{"compound": "tantalum disilicide (TaSi2)", "space_group": "I4/mmm, #139", "method": "r2SCAN", "remark": "doubtful: it includes the strain energy of another functional's geometry", "formation energy per atom [eV per atom]": -0.37, "measured": "TaSi2 (hexagonal, P6222): formation enthalpy = -119.2 kJ/mol"}